DFT results

[HSE06 on r2SCAN geometries (VASP)] Si (space group Fd-3m), N_Si at the ISF on the (111) plane, charge +1, relative to its site in the bulk (remark: not checked against measurements): site energy (0.4 Å from the fault's middle, in hexagonal stacking) = 0.018 eV, site energy (2.8 Å from the fault's middle, in hexagonal stacking) = 0.051 eV, site energy (3.6 Å from the fault's middle, in cubic stacking) = 0.001 eV
[PBEsol on rescaled r2SCAN geometries (VASP)] InP (space group F-43m), Ge_P at the (111) CTB, a rotation twin, charge -1, relative to its site in the bulk on the polar fault's lower-energy side (remark: not checked against measurements; uncertain by about 0.005 eV from the potential step across the fault): site energy (1.3 Å from the fault's middle towards the cation face, in hexagonal stacking) = 0.021 eV, site energy (2.1 Å from the fault's middle towards the anion face, in cubic stacking) = 0.009 eV
[HSE06 on r2SCAN geometries (VASP)] Ge (space group Fd-3m), interstitial Pt atom at an intrinsic stacking fault (ISF) on (111), charge 0, relative to its lowest site in the bulk (remark: not checked against measurements): site energy (0.0 Å from the fault's middle, beside 6 Ge) = -0.313 eV
[r2SCAN (VASP)] Al (space group Fm-3m), Ni_Al at the (111) CTB, relative to its site in the bulk (remark: not checked against measurements): site energy (0.0 Å from the fault's middle, in hexagonal stacking) = 0.023 eV, site energy (2.3 Å from the fault's middle, in cubic stacking) = 0.083 eV, site energy (4.6 Å from the fault's middle, in cubic stacking) = -0.020 eV, site energy (6.9 Å from the fault's middle, in cubic stacking) = 0.001 eV
[r2SCAN (VASP)] SiC (space group P63mc), interstitial Cu at the double Shockley stacking fault (6,2) on (0001), 4H polytype, Zhdanov numbers counted towards the Si face, charge +1, relative to its lowest site in the bulk on the polar fault's lower-energy side (remark: not checked against measurements; uncertain by about 0.01 eV from the potential step across the fault): site energy (0.3 Å from the fault's middle towards the anion face, beside 4 Si and 6 C) = 1.724 eV, site energy (0.3 Å from the fault's middle towards the cation face, beside 4 C) = 0.114 eV, site energy (2.2 Å from the fault's middle towards the anion face, beside 4 C) = 0.051 eV, site energy (2.2 Å from the fault's middle towards the cation face, beside 4 Si and 6 C) = 1.791 eV, site energy (2.8 Å from the fault's middle towards the anion face, beside 4 Si and 6 C) = 1.653 eV, site energy (2.8 Å from the fault's middle towards the cation face, beside 4 C) = 0.181 eV
[r2SCAN (VASP)] GaAs (space group F-43m), interstitial sodium atom at an extrinsic-type stacking fault lying in the (111) plane, charge +1, relative to its lowest site in the bulk on the polar fault's lower-energy side (remark: not checked against measurements; uncertain by about 0.005 eV from the potential step across the fault): site energy (0.4 Å from the fault's middle towards the cation face, beside 4 As) = 0.143 eV, site energy (0.4 Å from the fault's middle towards the anion face, beside 4 Ga and 6 As) = -0.027 eV, site energy (3.2 Å from the fault's middle towards the cation face, beside 3 As and 3 Ga) = -0.435 eV, site energy (6.2 Å from the fault's middle towards the cation face, beside 4 Ga and 6 As) = -0.016 eV, site energy (9.4 Å from the fault's middle towards the anion face, beside 4 As) = 0.166 eV
[RPBE on rescaled PBEsol geometries] Cu (space group Fm-3m), manganese as a solute on the (111) face, unreconstructed, with the A step (close-packed, with a square microfacet), on the vicinal (557) surface with terraces 12.4 Å wide, one Mn per 7.6 Å of step, relative to Mn in place of a top-layer Cu atom in the terrace's middle (remark: not checked against measurements): site energy (in place of a step-edge Cu atom) = 0.08 eV, site energy (in place of a top-layer Cu atom at the step's foot) = -0.04 eV, site energy (attached to the step as an adatom, with the extra Cu atom at the bulk's energy) = 0.30 eV, site energy (as an adatom on the terrace, with the extra Cu atom at the bulk's energy) = 0.88 eV
[PBEsol on rescaled r2SCAN geometries (VASP)] AlSb (space group F-43m), Sc_Al at the ISF on the (111) plane, charge 0, relative to its site in the bulk (remark: not checked against measurements): site energy (0.5 Å from the fault's middle towards the cation face, in hexagonal stacking) = -0.070 eV, site energy (3.1 Å from the fault's middle towards the anion face, in hexagonal stacking) = -0.041 eV
[PBEsol on rescaled r2SCAN geometries (VASP)] Al3Sc (space group Pm-3m), substitutional Ga on the Al sublattice at an anti-phase boundary on (111), with a shift of 1/2[1-10], relative to its site in the bulk (remark: not checked against measurements): site energy (1.1 Å from the fault's middle, beside 8 Al and 4 Sc) = 0.004 eV, site energy (1.1 Å from the fault's middle, beside 9 Al and 3 Sc) = 0.057 eV, site energy (3.5 Å from the fault's middle, beside 4 Sc and 8 Al) = -0.025 eV
[PBEsol on rescaled r2SCAN geometries (VASP)] Ru (space group Fm-3m), interstitial F atom at an intrinsic stacking fault (ISF) on (111), relative to its lowest site in the bulk (remark: not checked against measurements): site energy (2.7 Å from the fault's middle, beside 4 Ru) = 0.247 eV, site energy (4.8 Å from the fault's middle, beside 4 Ru) = -0.027 eV
[HSE06 on r2SCAN geometries (VASP)] GaSb (space group F-43m), substitutional Be on the Ga sublattice at an anti-phase boundary on (110), charge -1, relative to its site in the bulk (remark: not checked against measurements): site energy (1.0 Å from the fault's middle, beside 1 Ga and 3 Sb) = 0.199 eV, site energy (3.3 Å from the fault's middle, beside 4 Sb) = -0.014 eV
[PBEsol on rescaled r2SCAN geometries (VASP)] GaP (space group F-43m), B_Ga at the ISF on the (111) plane, charge 0, relative to its site in the bulk (remark: not checked against measurements): site energy (0.4 Å from the fault's middle towards the cation face, in hexagonal stacking) = 0.040 eV, site energy (2.8 Å from the fault's middle towards the anion face, in hexagonal stacking) = 0.062 eV, site energy (3.6 Å from the fault's middle towards the cation face, in cubic stacking) = -0.010 eV